CeCoC$_2$(010) slab [Cc, #9], film thickness 7.8 Å
functional: r2SCAN
surface energy: 1.5 J/m²